r2SCAN ΔSCF on r2SCAN+rVV10 geometries predicts that a surface In atom (bonded to 3 P, and to N of the adsorbate; 0.2 Å below the adsorbate-free surface's top heavy atom; one of 2 alike) beside reacted Sn(NMe2)4 (split into C6H18N3Sn (on In) and C2H6N (on P)) on clean InP(110) slab (coverage 0.68 per nm²) (remark: its lab check passed, but had no case like this; its calibration, in a metal, may not carry over; other products may be lower) has an In 3d5/2 BE (vs. E_vac of the adsorbate-free surface, one-point calibration to experiment) of 449.20 eV. PBEsol ΔSCF on r2SCAN+rVV10 geometries gives a surface In atom (bonded to 3 As, and to C of the adsorbate; 0.1 Å below the adsorbate-free surface's top heavy atom) beside the adsorbed product of the step ZnEt2 → ZnEt* + Et* on clean InAs(110) slab (coverage 0.64 per nm²) (remark: its lab check passed, but had no case like this; its calibration, in a metal, may not carry over; the product may have lower forms) an In 3d5/2 BE (vs. E_vac of the adsorbate-free surface, one-point calibration to experiment) of 448.70 eV. r2SCAN ΔSCF on r2SCAN+rVV10 geometries gives a surface In atom (bonded to 5 O, and to O of the adsorbate; 1.7 Å below the adsorbate-free surface's top heavy atom; one of 2 alike) beside reacted acetic acid (split into C2H3O2 (on In) and H (on O)) on (111) facet of In2O3 in the bixbyite structure, hydroxylated to 3.4 bridging OH per nm² (coverage 0.56 per nm²) (remark: its calibration, in a metal, may not carry over; other products may be lower) an In 3d5/2 BE (vs. E_vac of the adsorbate-free surface, one-point calibration to experiment) of 448.59 eV. HSE06 ΔSCF on r2SCAN+rVV10 geometries gives an In atom (bonded to 3 Br, and to O of the surface) of intact adsorbed InBr3 on (101)-oriented α-cristobalite SiO2 with a single-silanol surface concentration of 4.9 × 10¹⁴ cm⁻² (coverage 0.61 per nm²) (remark: its lab check passed, but had no case like this; its calibration, in a metal, may not carry over) an In 3d5/2 BE (vs. E_vac of the adsorbate-free surface, one-point calibration to experiment) of 451.69 eV. r2SCAN ΔSCF on r2SCAN+rVV10 geometries predicts that an In atom (bonded to 3 N, and to O of the surface) of intact adsorbed In(NMe2)3 on hydroxylated α-Al2O3(0001), with 15.3 bridging OH per nm² (coverage 0.73 per nm²) (remark: its lab check passed, but had no case like this; its calibration, in a metal, may not carry over) has an In 3d5/2 BE (vs. E_vac of the adsorbate-free surface, one-point calibration to experiment) of 449.10 eV. r2SCAN ΔSCF on r2SCAN+rVV10 geometries predicts that an In atom (in C2H6In; bonded to 2 C, and to O of the surface) of the adsorbed product of the step O-H* + InMe3 → O-InMe2* + CH4 on Si0.5Ge0.5(100), with OH on each dimer's Si and H on its Ge, on alternate sides of the row (coverage 0.82 per nm²) (remark: its lab check passed, but had no case like this; one random arrangement of the alloy; its calibration, in a metal, may not carry over; the product may have lower forms) has an In 3d5/2 BE (vs. E_vac of the adsorbate-free surface, one-point calibration to experiment) of 449.55 eV. PBEsol ΔSCF on r2SCAN+rVV10 geometries gives a surface In atom (bonded to 3 O, and to N of the adsorbate; 1.0 Å below the adsorbate-free surface's top heavy atom) beside the adsorbed product of the step Hf(NMe2)3* → Hf(NMe2)2* + NMe2* (earlier: Hf(NMe2)4 dissociates at its bond to NMe2) on bare a-InGaZnO4 (coverage 0.86 per nm²) (remark: its lab check passed, but had no case like this; one small patch, and a learned potential made the glass; its calibration, in a metal, may not carry over; the product may have lower forms) an In 3d5/2 BE (vs. E_vac of the adsorbate-free surface, one-point calibration to experiment) of 450.18 eV.